DFT results

Calculations on ScInAl2O6 (space group Cm) with AM05 yield a formation energy referenced to the C2/m phases of InAlO₃ and ScAlO₃ of 6.409 meV/atom.